r2SCAN+rVV10 predicts that one Sc atom on free-standing graphene with a divacancy rebuilt as three pentagons and three heptagons (at the transition state for passing through) has a normal distance to the central plane of the 2D layer of 0.20 Å, a Bader charge on the Sc atom of 1.76 e, a shortest Sc-C distance of 1.97 Å and a distortion energy of the sheet of 9.58 eV.
r²SCAN predicts that Pd replacing Al (PdAl) in ScAl7N8 (Cm) (an ordered alloy, on the 2a site with 4 N neighbours at a mean 1.91 Å) (remark: this charge state isn't settled) has a net atomic charge of Pd from Bader analysis, defect charge state +1 of 0.88 e and a net atomic charge of Pd from Bader analysis, defect charge state 0 of 0.71 e.
HSE predicts that Mg replacing In neighboring Sn replacing In (MgIn–SnIn) in bixbyite indium sesquioxide (charge +1, spin 1/2, on the In site with 6 O at a mean 2.18 Å and the In site with 6 O at a mean 2.19 Å, about C1 symmetry, nucleus: O with 1 Mg at 2.09 Å and 2 In at 2.29 Å, with the most spin) has an isotropic part of the ¹⁷O hyperfine tensor of -48.3 MHz, an anisotropic part b of the ¹⁷O hyperfine interaction (A∥ = a_iso + 2b) of -114 MHz, a ¹⁷O CQ of -13.0 MHz, an asymmetry of the EFG tensor of 0.11, a Voronoi spin population of the atom of 0.764 electrons and a PAW-sphere s spin population of the atom of 0.012 electrons.
r²SCAN predicts that a free-standing 0.76 nm thick (111) film of CoSi (P213) (12 atomic layers, unlike faces with the top one Co-terminated and cut 0.71 Å above the next Si layer, with 3 Cl atoms/nm² adsorbed in an ordered layer on the top face) (remark: magnetic here, unlike the bulk, perhaps spuriously; functionals differ widely on its moments) has a highest atom-resolved magnetic moment of 1.17 Bohr magnetons, an algebraically smallest magnetic moment on any atom (largest moment defined as positive) of -0.04 Bohr magnetons and a signed sum of atomic magnetic moments in the 25-atom cell of 9.54 Bohr magnetons.
rev-vdW-DF2 predicts that C49-TiSi2(021), Si termination, with O in a subsurface interstitial site (axes a < c < b, the most weakly bound atom of an adsorbed layer of 4.9 O atoms/nm² (4 per cell), with the others left on the surface, most stable site 2.37 to 4.73 Å deep) (remark: this method missed its lab check on pure metals; the real surface would probably be partly covered by its own adatoms) has an energy relative to the O adatom of 3.01 eV.
HSE gives interstitial Pt (Pt_i) in magnesium aluminum oxide spinel (remark: a lower state may be missing; this method missed its lab check on levels) a spectral width of the emission at room temperature (e⁻ capture, initial q = +1) of 0.75 eV.
LAK on r2SCAN geometries gives an In atom (bonded to 6 O; 3.50 Å from the defect) at an O vacancy (charge +2; the missing O was bonded to 4 In; nearest metals In at 2.2 Å, In at 2.4 Å, In at 2.7 Å, In at 2.8 Å and In at 3.5 Å) in amorphous In-Ga-Zn oxide (In:Ga:Zn = 10:1:1) (remark: such values missed their lab check, which had only other elements; a learned potential made the glass) a ¹¹⁵In quadrupole coupling C_Q (eQV_zz/h) of 183 MHz.
r²SCAN predicts that an O atom (bonded to 1 In, 1 Ga and 1 Zn at 1.95 to 2.15 Å) in amorphous InGaZnO_x (In/Ga/Zn molar ratio 3/2/1) (defect-free, quenched sample 4) (remark: such values missed their lab check; a learned potential made the glass) has a nuclear quadrupole coupling constant C_Q of ¹⁷O of 3.47 MHz and an asymmetry ηQ of the quadrupole coupling tensor of 0.68.
harmonic transition-state theory on optB88-vdW//rev-vdW-DF2 gives the reaction MoH(Cp)* → Mo(Cp)* + H* on Si-terminated Mo5Si3(110) (remark: the same calculation in rev-vdW-DF2 missed its lab check on barriers) a log10(kf/s⁻¹) at 200 °C of 12.6, a log10(kf/s⁻¹) at 300 °C of 12.7, a log10(kf/s⁻¹) at 400 °C of 12.7 and a lg(k_rev/s⁻¹) at 300 °C, site-normalised, unit coverages of 11.8.
r²SCAN predicts that an In atom (neighbours O at 2.10, 2.11, 2.17, 2.27 and 2.35 Å; H at 1.89 Å; nearest metal Ga at 3.16 Å; 1.89 Å from the defect) at an O vacancy holding one H (charge +1; as H on metal; the missing O was bonded to 3 In and 1 Ga; nearest metals In at 2.2 Å, In at 2.2 Å, In at 2.2 Å, Ga at 2.3 Å and Ga at 4.0 Å) in a-InGaO (In:Ga = 2:1) (remark: not checked against measurements; a learned potential made the glass; without the cell's charged background, about 0.2 eV higher per unit of positive charge; with the core hole its sign may differ) has an initial-state In 1s core-level binding energy shift relative to the In average in the defect-free film of 0.18 eV and an initial-state chemical shift of the In 1s XPS binding energy from the same atom's defect-free value of 0.38 eV.
optB88-vdW on rev-vdW-DF2 geometries predicts that an ordered monolayer of the phosphonic acid C12H27O3P (R-PO(OH)2 → RPO3H* + ½ H2, R = dodecyl) on clean NiAl(110) surface (3.46 molecules per nm², 2 per cell) (remark: not checked against measurements) has a ΔE_rxn per molecule (vs uncoated surface + gas, negative if favourable) of -3.74 eV.
r²SCAN predicts that C-doped GaSb (F-43m, 6.25% of Sb sites substituted, 1.1×10²¹ cm⁻³) (periodic array of neutral dopants, at the undoped r2SCAN+rVV10 lattice, no spin-orbit coupling) (remark: not checked against measurements) has an E(lowest split CBM level, doped) − E_CBM(undoped) of -0.443 eV, a spectral weight of the lowest level of the split conduction band edge of 80 %, an E(2nd-lowest split CBM level, doped) − E_CBM(undoped) of 1.484 eV and a spectral weight (split conduction band edge, 2nd-lowest level) of 10 %.